Relaxed structures from a DFT study of Sc on Si's site at the C core of the 90° Shockley partial in SiC (F-43m)

They can include metastable forms and reference structures, such as a clean host or a free molecule. Learned potentials proposed many of the starting structures, and made any amorphous part.

The defect in the dipole's cell (C288ScSi287, charge +1), relaxed in r2SCAN:
576
Lattice="15.0888 -15.1411 0.0158 16.9147 15.1411 -0.0209 0 0 12.3218" pbc="T T T"
C 15.705 -12.927 0.012
Si 17.456 -12.285 0.013
Si 13.831 -9.783 0.009
C 8.442 -7.876 0.016
Si 15.606 -7.256 0.005
C 15.646 -5.364 0.004
C 20.924 -5.384 0.004
Si 22.693 -4.811 0.017
Si 6.601 -4.69 0.011
C 22.756 -2.911 0.029
C 27.859 -2.935 0.015
C 6.525 -2.8 0.006
Si 2.877 -2.193 0.013
Si 14.034 -2.197 0
C 2.615 -0.307 0.035
C 14.296 -0.313 0.001
Si 0.812 0.322 0.009
Si 6.05 0.362 0.017
C 27.238 2.129 -0.001
C 16.276 2.212 -0.005
Si 23.518 2.806 0.022
Si 29.031 2.82 -0.009
Si 12.822 2.897 -0.003
C 18.151 4.735 -0.003
C 23.535 4.718 0.037
C 12.866 4.764 0.003
Si 25.348 5.339 0
Si 14.629 5.375 0
Si 19.946 5.361 -0.001
C 9.338 7.241 -0.005
C 14.637 7.253 0.005
C 19.965 7.257 0
Si 11.103 7.844 0.017
Si 16.402 7.887 -0.002
Si 21.754 7.897 0.005
C 11.079 9.719 0.045
C 16.365 9.774 -0.003
C 21.73 9.796 -0.004
Si 12.838 10.338 0.008
Si 18.13 10.41 -0.007
C 18.033 12.299 -0.012
Si 14.488 12.902 -0.011
Si 10.913 0.5 0.137
Si 24.529 -2.435 0.154
C 25.251 -0.645 1.115
Si 8.813 0.505 1.166
C 9.411 -2.73 1.448
C 26.675 -0.501 1.442
C 13.046 -12.937 1.549
C 14.735 -10.407 1.549
C 20.029 -10.366 1.53
Si 16.504 -9.772 1.547
C 11.129 -7.888 1.546
C 16.49 -7.885 1.545
C 21.775 -7.882 1.536
Si 12.929 -7.254 1.547
Si 18.259 -7.253 1.543
Si 23.544 -7.303 1.55
C 12.967 -5.353 1.546
C 18.293 -5.369 1.542
C 7.55 -5.293 1.547
Si 20.065 -4.758 1.545
Si 9.368 -4.658 1.507
Si 14.772 -4.73 1.544
C 20.156 -2.87 1.538
C 14.881 -2.836 1.545
Si 11.338 -2.151 1.525
Si 16.697 -2.204 1.535
C 22.213 -0.395 1.489
C 16.939 -0.318 1.52
Si 18.759 0.315 1.492
Si 30.186 0.313 1.526
C 3.259 2.23 1.535
C 13.646 2.22 1.538
C 18.957 2.201 1.524
C 8.447 2.319 1.465
Si 15.422 2.85 1.537
Si 20.785 2.813 1.527
Si 4.981 2.904 1.517
Si 10.198 2.945 1.523
C 15.494 4.736 1.539
C 20.842 4.714 1.539
C 26.241 4.659 1.536
C 10.219 4.796 1.537
Si 6.695 5.399 1.506
Si 11.988 5.378 1.542
Si 17.272 5.37 1.537
C 17.29 7.26 1.539
Si 13.752 7.865 1.547
Si 19.07 7.895 1.538
C 19.041 9.79 1.536
Si 15.471 10.392 1.539
Si 20.822 10.436 1.535
C 15.378 12.278 1.532
Si 17.118 12.931 1.528
C 16.893 14.821 1.526
Si 14.813 -12.295 1.552
Si 11.131 -9.805 1.551
Si 7.544 -7.225 1.557
C 23.54 -5.445 1.559
Si 25.286 -4.861 1.622
C 3.826 -2.809 1.557
Si 27.03 -2.373 1.571
Si 21.926 -2.283 1.564
Si 5.612 -2.141 1.569
C 5.337 -0.255 1.614
C 11.756 -0.299 1.587
Si 3.482 0.345 1.566
Si 13.499 0.328 1.555
C 24.392 2.071 1.613
Si 26.284 2.724 1.551
Si 22.645 5.349 1.565
C 11.988 7.245 1.554
C 22.663 7.265 1.55
C 13.719 9.743 1.552
C 25.279 -2.968 1.739
Si 23.903 0.224 2.047
C 9.092 -0.276 2.893
Si 8.602 -2.102 3.021
C 19.543 -0.337 3.048
C 29.315 -0.337 3.043
Si 21.324 0.267 3.02
Si 27.48 0.274 3.036
Si 7.577 2.946 3.014
C 7.579 4.802 3.041
C 15.712 -12.926 3.092
Si 17.463 -12.286 3.094
C 12.051 -10.419 3.09
C 17.393 -10.402 3.087
Si 13.835 -9.78 3.089
Si 19.148 -9.762 3.081
C 8.441 -7.884 3.093
C 13.823 -7.886 3.086
C 19.131 -7.888 3.082
Si 15.607 -7.256 3.085
Si 20.893 -7.277 3.08
Si 10.236 -7.23 3.083
C 15.646 -5.366 3.083
C 20.904 -5.417 3.084
C 10.257 -5.302 3.07
Si 22.667 -4.851 3.099
Si 12.081 -4.704 3.085
Si 17.429 -4.737 3.082
Si 6.653 -4.633 3.093
C 22.678 -3.021 3.097
C 27.871 -2.909 3.122
C 12.166 -2.805 3.094
C 17.535 -2.848 3.077
C 6.647 -2.666 3.092
Si 2.871 -2.195 3.091
Si 14.023 -2.191 3.087
Si 19.321 -2.227 3.075
C 2.626 -0.305 3.091
C 14.296 -0.308 3.107
Si 0.828 0.324 3.078
Si 10.864 0.346 3.09
Si 16.1 0.324 3.08
C 11.014 2.237 3.058
C 16.282 2.212 3.073
C 21.659 2.151 3.085
C 27.253 2.163 3.074
C 5.821 2.353 3.069
Si 18.079 2.845 3.068
Si 29.042 2.827 3.067
Si 12.788 2.853 3.073
C 12.845 4.735 3.081
C 18.155 4.737 3.074
C 23.547 4.675 3.113
Si 25.354 5.329 3.083
Si 9.341 5.396 3.072
Si 14.618 5.36 3.08
Si 19.95 5.365 3.077
C 14.63 7.241 3.084
C 9.338 7.253 3.081
C 19.975 7.269 3.077
Si 11.107 7.843 3.098
Si 16.398 7.881 3.08
Si 21.768 7.916 3.083
C 11.093 9.71 3.127
C 16.363 9.769 3.079
C 21.761 9.836 3.075
Si 12.841 10.347 3.099
Si 18.128 10.408 3.075
C 18.03 12.297 3.069
Si 14.492 12.916 3.073
Si 6.014 0.502 3.216
Si 23.53 2.756 3.174
Si 24.345 -2.343 3.311
C 23.793 -0.515 3.838
Si 8.106 0.511 4.25
C 22.271 -0.504 4.424
C 8.437 2.322 4.549
C 13.041 -12.937 4.631
Si 14.811 -12.297 4.633
C 14.734 -10.408 4.63
C 20.028 -10.363 4.63
Si 11.15 -9.777 4.631
Si 16.503 -9.774 4.628
C 11.139 -7.871 4.623
C 16.487 -7.887 4.626
C 21.778 -7.88 4.62
Si 18.256 -7.257 4.622
Si 23.546 -7.288 4.638
Si 7.543 -7.229 4.634
Si 12.935 -7.247 4.625
C 12.972 -5.352 4.621
C 18.285 -5.377 4.622
C 23.547 -5.43 4.645
C 7.55 -5.299 4.631
Si 20.055 -4.771 4.623
Si 9.365 -4.662 4.622
Si 14.774 -4.73 4.622
C 20.128 -2.897 4.62
C 3.808 -2.827 4.625
C 14.885 -2.841 4.621
C 9.404 -2.733 4.618
Si 21.89 -2.334 4.621
Si 26.97 -2.275 4.648
Si 11.296 -2.154 4.65
Si 16.694 -2.205 4.618
Si 5.577 -2.142 4.629
C 26.739 -0.385 4.57
C 16.934 -0.319 4.614
Si 3.42 0.337 4.65
Si 13.436 0.339 4.645
Si 18.727 0.318 4.595
Si 30.177 0.313 4.594
C 3.252 2.23 4.624
C 13.634 2.221 4.618
C 18.944 2.206 4.608
Si 15.42 2.845 4.614
Si 20.767 2.828 4.612
Si 26.344 2.816 4.642
Si 4.977 2.909 4.621
Si 10.193 2.9 4.596
C 15.491 4.733 4.618
C 20.836 4.724 4.617
C 26.279 4.715 4.621
C 10.215 4.767 4.607
Si 22.643 5.346 4.639
Si 6.697 5.398 4.593
Si 11.982 5.368 4.622
Si 17.271 5.366 4.615
C 11.987 7.238 4.634
C 17.289 7.256 4.618
C 22.663 7.262 4.622
Si 13.751 7.862 4.626
Si 19.068 7.89 4.617
C 13.722 9.738 4.63
C 19.038 9.783 4.614
Si 15.471 10.393 4.62
Si 20.815 10.428 4.613
C 15.381 12.283 4.613
Si 17.121 12.932 4.61
C 16.902 14.824 4.596
Si 25.302 -4.83 4.688
C 25.287 -2.977 4.749
C 5.164 -0.28 4.683
C 11.576 -0.269 4.693
C 24.56 2.148 4.729
Si 25.001 0.271 4.988
C 7.826 -0.282 5.96
Si 21.465 0.273 6.036
Si 8.321 -2.136 6.093
C 19.609 -0.336 6.094
C 29.365 -0.341 6.137
Si 16.091 0.323 6.15
Si 27.573 0.263 6.111
C 21.677 2.168 6.124
C 5.872 2.257 6.145
Si 18.074 2.845 6.149
Si 7.586 2.933 6.102
C 7.578 4.79 6.127
Si 9.343 5.383 6.146
C 15.708 -12.926 6.176
Si 17.457 -12.284 6.175
C 12.051 -10.414 6.173
C 17.393 -10.397 6.169
Si 13.835 -9.777 6.172
Si 19.146 -9.744 6.163
C 8.441 -7.877 6.175
C 13.822 -7.883 6.167
C 19.136 -7.869 6.163
Si 15.606 -7.255 6.166
Si 20.904 -7.257 6.161
Si 10.241 -7.237 6.164
C 15.644 -5.364 6.165
C 20.928 -5.382 6.165
C 10.272 -5.326 6.15
Si 22.699 -4.789 6.183
Si 6.601 -4.69 6.17
Si 12.091 -4.714 6.162
Si 17.428 -4.736 6.163
C 22.756 -2.901 6.183
C 27.855 -2.922 6.174
C 6.526 -2.8 6.167
C 12.196 -2.823 6.16
C 17.534 -2.845 6.159
Si 2.879 -2.193 6.175
Si 14.033 -2.198 6.162
Si 19.325 -2.22 6.151
C 2.619 -0.306 6.198
C 14.295 -0.314 6.162
Si 0.818 0.323 6.175
Si 6.051 0.362 6.179
C 16.276 2.21 6.154
C 27.264 2.156 6.171
C 11.07 2.346 6.152
Si 23.532 2.777 6.21
Si 29.044 2.832 6.161
Si 12.822 2.897 6.158
C 18.151 4.735 6.156
C 23.542 4.696 6.176
C 12.866 4.765 6.163
Si 25.349 5.338 6.164
Si 14.629 5.375 6.16
Si 19.945 5.361 6.158
C 9.341 7.24 6.156
C 14.638 7.252 6.164
C 19.965 7.258 6.158
Si 11.105 7.846 6.178
Si 16.402 7.886 6.16
Si 21.753 7.898 6.16
C 11.086 9.709 6.205
C 16.367 9.773 6.159
C 21.73 9.797 6.153
Si 12.834 10.349 6.169
Si 18.131 10.41 6.155
C 18.036 12.299 6.151
Si 14.48 12.906 6.152
Si 24.525 -2.321 6.333
Si 10.914 0.5 6.298
C 25.065 -0.5 6.766
Si 8.814 0.505 7.327
C 26.587 -0.501 7.497
C 9.412 -2.729 7.609
C 22.137 -0.368 7.613
C 8.447 2.319 7.626
C 13.047 -12.937 7.715
Si 14.811 -12.296 7.716
C 14.735 -10.407 7.711
C 20.029 -10.367 7.691
Si 11.127 -9.803 7.714
Si 16.503 -9.772 7.709
C 11.129 -7.885 7.708
C 16.49 -7.885 7.706
C 21.775 -7.883 7.697
Si 12.928 -7.253 7.709
Si 18.259 -7.252 7.703
Si 23.545 -7.3 7.708
Si 7.543 -7.221 7.716
C 12.967 -5.352 7.708
C 18.291 -5.369 7.702
C 23.544 -5.449 7.716
C 7.551 -5.291 7.707
Si 20.063 -4.755 7.702
Si 9.369 -4.657 7.668
Si 14.771 -4.73 7.706
C 20.147 -2.869 7.695
C 3.826 -2.81 7.718
C 14.88 -2.836 7.708
Si 21.916 -2.264 7.703
Si 26.976 -2.335 7.72
Si 11.339 -2.151 7.687
Si 16.695 -2.204 7.7
Si 5.612 -2.142 7.73
C 11.758 -0.299 7.749
C 16.937 -0.318 7.688
Si 3.482 0.345 7.729
Si 13.501 0.328 7.718
Si 18.756 0.314 7.659
Si 30.175 0.311 7.685
C 3.259 2.229 7.697
C 13.646 2.22 7.699
C 18.954 2.202 7.683
Si 26.258 2.728 7.715
Si 15.423 2.849 7.698
Si 20.783 2.817 7.683
Si 4.981 2.903 7.678
Si 10.199 2.944 7.684
C 15.495 4.736 7.7
C 20.84 4.72 7.694
C 26.238 4.668 7.699
C 10.219 4.794 7.697
Si 6.695 5.399 7.667
Si 11.988 5.377 7.703
Si 17.273 5.369 7.698
Si 22.644 5.357 7.712
C 11.989 7.241 7.715
C 17.291 7.259 7.7
C 22.662 7.272 7.699
Si 13.751 7.866 7.706
Si 19.071 7.894 7.698
C 13.719 9.741 7.708
C 19.042 9.789 7.697
Si 15.468 10.392 7.699
Si 20.822 10.435 7.695
C 15.376 12.277 7.69
Si 17.114 12.931 7.689
C 16.889 14.821 7.685
Si 25.295 -4.848 7.779
C 5.337 -0.255 7.776
C 24.362 2.13 7.793
C 25.274 -3.006 7.864
Si 23.893 0.264 7.956
C 9.092 -0.275 9.054
C 17.392 -10.403 9.248
Si 13.829 -9.785 9.249
Si 19.147 -9.762 9.241
C 13.821 -7.889 9.247
C 19.13 -7.888 9.242
Si 15.606 -7.257 9.245
Si 20.892 -7.278 9.238
Si 10.236 -7.226 9.244
C 15.647 -5.366 9.244
C 20.903 -5.417 9.242
C 10.258 -5.299 9.231
Si 22.667 -4.853 9.245
Si 12.082 -4.702 9.247
Si 17.431 -4.735 9.242
C 22.679 -3.024 9.241
C 17.54 -2.846 9.24
Si 19.329 -2.221 9.235
Si 8.602 -2.102 9.182
C 19.561 -0.332 9.218
C 29.277 -0.341 9.178
Si 27.376 0.243 9.169
Si 0.822 0.323 9.237
Si 16.104 0.324 9.246
Si 21.351 0.291 9.163
C 27.222 2.15 9.233
C 11.014 2.237 9.219
C 16.283 2.212 9.236
C 21.647 2.174 9.243
C 5.821 2.352 9.23
Si 18.081 2.844 9.229
Si 29.017 2.812 9.227
Si 7.577 2.945 9.175
Si 12.788 2.853 9.235
C 12.846 4.735 9.242
C 18.157 4.737 9.235
C 7.578 4.801 9.202
Si 25.344 5.341 9.242
Si 9.341 5.395 9.232
Si 14.618 5.36 9.24
Si 19.953 5.365 9.237
C 9.338 7.25 9.241
C 14.63 7.242 9.245
C 19.976 7.269 9.238
Si 16.398 7.881 9.24
Si 21.77 7.916 9.241
C 16.362 9.768 9.239
C 21.762 9.836 9.235
Si 18.127 10.407 9.235
C 18.028 12.296 9.229
Si 14.47 12.914 9.22
C 15.711 -12.927 9.254
Si 17.462 -12.287 9.256
C 12.043 -10.427 9.251
C 8.441 -7.874 9.254
Si 6.654 -4.632 9.254
C 27.858 -2.925 9.259
C 12.167 -2.804 9.256
C 6.648 -2.665 9.253
Si 2.869 -2.196 9.252
Si 14.025 -2.19 9.251
C 2.622 -0.306 9.252
C 14.299 -0.307 9.272
Si 10.864 0.347 9.251
Si 23.511 2.815 9.321
C 23.526 4.726 9.258
Si 11.107 7.839 9.26
C 11.093 9.695 9.286
Si 12.835 10.346 9.251
Si 24.369 -2.347 9.38
Si 6.014 0.502 9.377
C 23.806 -0.549 9.659
Si 8.106 0.511 10.412
C 22.371 -0.499 10.543
C 26.773 -0.46 10.744
Si 30.149 0.304 10.737
C 8.437 2.321 10.71
C 13.03 -12.945 10.788
Si 14.803 -12.303 10.792
C 14.729 -10.412 10.79
C 20.027 -10.364 10.791
Si 11.142 -9.78 10.789
Si 16.5 -9.776 10.788
C 11.139 -7.871 10.783
C 16.487 -7.888 10.786
C 21.776 -7.882 10.78
Si 18.256 -7.256 10.782
Si 23.544 -7.293 10.794
Si 7.543 -7.224 10.796
Si 12.934 -7.248 10.785
C 12.973 -5.351 10.782
C 18.289 -5.375 10.783
C 23.543 -5.434 10.802
C 7.55 -5.295 10.793
Si 20.06 -4.768 10.779
Si 25.298 -4.843 10.834
Si 9.366 -4.66 10.783
Si 14.776 -4.73 10.784
C 20.149 -2.889 10.779
C 3.808 -2.829 10.786
C 14.889 -2.84 10.784
C 9.404 -2.732 10.78
Si 21.921 -2.334 10.762
Si 26.993 -2.286 10.79
Si 11.296 -2.153 10.811
Si 16.701 -2.204 10.78
Si 5.577 -2.142 10.79
C 5.163 -0.281 10.844
C 16.947 -0.318 10.781
Si 3.419 0.336 10.81
Si 13.435 0.34 10.807
Si 18.748 0.319 10.76
C 3.252 2.229 10.785
C 13.635 2.222 10.779
C 18.945 2.208 10.773
C 24.471 2.296 10.842
Si 15.42 2.847 10.775
Si 20.764 2.83 10.769
Si 26.283 2.804 10.78
Si 4.976 2.909 10.781
Si 10.193 2.899 10.757
C 15.492 4.734 10.78
C 20.836 4.727 10.782
C 26.275 4.718 10.78
C 10.214 4.767 10.768
Si 6.696 5.396 10.753
Si 11.982 5.367 10.785
Si 17.273 5.366 10.777
Si 22.642 5.361 10.797
C 11.986 7.235 10.798
C 17.289 7.256 10.779
C 22.661 7.273 10.788
Si 13.75 7.861 10.787
Si 19.07 7.889 10.779
C 13.719 9.736 10.789
C 19.038 9.782 10.775
Si 15.467 10.393 10.778
Si 20.816 10.426 10.774
C 15.373 12.282 10.767
Si 17.114 12.931 10.767
C 16.886 14.822 10.753
C 25.285 -2.97 10.884
C 11.576 -0.268 10.854
Sc 24.725 0.183 11.317
C 7.825 -0.282 12.122
Si 27.57 0.237 12.223
Si 21.524 0.277 12.216
C 12.045 -10.423 12.331
C 17.392 -10.398 12.329
Si 19.145 -9.745 12.323
C 13.82 -7.886 12.328
C 19.135 -7.87 12.323
Si 20.903 -7.262 12.32
Si 10.241 -7.237 12.324
C 10.273 -5.326 12.311
Si 12.091 -4.714 12.322
Si 17.433 -4.735 12.323
C 12.197 -2.823 12.321
C 17.546 -2.843 12.32
Si 19.343 -2.221 12.311
Si 8.321 -2.136 12.254
C 19.656 -0.336 12.26
C 29.366 -0.347 12.311
Si 16.093 0.324 12.309
C 21.679 2.166 12.292
C 5.872 2.257 12.306
C 11.07 2.346 12.313
Si 18.074 2.846 12.311
Si 7.586 2.933 12.262
C 7.577 4.79 12.288
Si 9.342 5.383 12.307
